Within DFT-LDA, Na2TeI6 (space group R-3) (remark: doubtful) is found to have a direction-averaged hole mass mh (harmonic mean) of 1.490 m_0.
Ti6CuTe2 (space group P-62m) was studied in HISS, where its theoretical band-gap energy equals 0.0 eV.